Li2Co2(SO4)3 (space group C2); r2SCAN+U; calculated electronic band gap: 3.86 eV
Ba2SeIBr (space group P21/m); PBE; calculated electronic band gap: 3.06 eV
TlRa2TaO6 (space group Fm-3m); r²SCAN; calculated electronic band gap: 2.59 eV
InNaSe2 (space group R-3m, No. 166); DD-RSH-CAM with spin-orbit coupling; calculated electronic band gap: 2.22 eV
PaFe2P2 (space group I4/mmm); r²SCAN; calculated electronic band gap: 0.00 eV
Zn4PmLi2 (space group I4/mmm, No. 139); r²SCAN (remark: 4f levels left out); calculated electronic band gap: 0.00 eV
MnCs3F6 (space group I4/mmm, No. 139); r2SCAN+U; calculated electronic band gap: 1.65 eV
AlInCdTe4 (space group P3m1, No. 156); HSE06; calculated electronic band gap: 0.73 eV
Al4Ga2O9 (space group P-3c1, No. 165); DD-r2SCANH with spin-orbit coupling; calculated electronic band gap: 8.36 eV
BaCo2O4 (space group C2); r2SCAN+U; calculated electronic band gap: 1.49 eV
Cs4Br2ClF (space group I4/mmm); HSE06; calculated electronic band gap: 5.90 eV
Tl2SiCl6 (space group P-3m1, No. 164); DD-RSH-CAM with spin-orbit coupling; calculated electronic band gap: 4.77 eV
In2RaTe4 (space group Cccm, No. 66); HSE06; calculated electronic band gap: 1.78 eV
NaZnAs (space group P63/mmc); HSE06; calculated electronic band gap: 1.34 eV
CaPbF6 (space group Fm-3m); HSE06; calculated electronic band gap: 6.12 eV
strontium hafnate (SrHfO3) (space group R-3c, No. 167); HSE06; calculated electronic band gap: 5.78 eV [experiment: SrHfO3 (cubic perovskite, Pm-3m): band gap 6.1 eV]
sodium aluminum carbonate hydroxide (NaAl(CO3)(OH)2) (space group Imma, No. 74); DD-r2SCANH; calculated electronic band gap: 9.94 eV
ReBi2O6Cl (space group P-3m1, No. 164); r2SCAN+rVV10; calculated electronic band gap: 2.25 eV
GeNBr (space group Pca21); HSE06; calculated electronic band gap: 3.99 eV
normal spinel magnesium orthotitanate; HSE06; calculated electronic band gap: 6.40 eV
Mo3TeSe4S (space group P3m1, No. 156); HSE06; calculated electronic band gap: 0.00 eV
ErSmLi2Te4 (space group R-3m, No. 166); HSE06 (remark: 4f levels left out); calculated electronic band gap: 1.34 eV
InCsBr2 (space group Pmc21, No. 26); HSE06; calculated electronic band gap: 3.44 eV
sodium tin trichloride (NaSnCl3) (space group Imm2, No. 44); r2SCAN+rVV10; calculated electronic band gap: 2.89 eV
CoMnGe2 (space group Pmn21, No. 31); PBE; calculated electronic band gap: 0.00 eV
tin(II) fluoride (SnF2) (space group C2/c, No. 15); HSE06+D3; calculated electronic band gap: 4.07 eV
Pb4HgK2 (space group I-42m, No. 121); HSE06; calculated electronic band gap: 0.60 eV
cobaltous hydroxide (Co(OH)2) (space group Fdd2, No. 43); r²SCAN; calculated electronic band gap: 1.83 eV
antiperovskite Ca3PN (space group Pnma, No. 62); r2SCANh; calculated electronic band gap: 2.13 eV
Ca3RuAg (space group Im-3); r²SCAN; calculated electronic band gap: 0.00 eV
VIrO4 (space group P21212, No. 18); HSE06; calculated electronic band gap: 0.99 eV
lanthanum antimonide (LaSb) (space group F-43m, No. 216); PBE; calculated electronic band gap: 1.31 eV [experiment: LaSb (NaCl type, Fm-3m): band gap 0 eV (a metal, no gap)]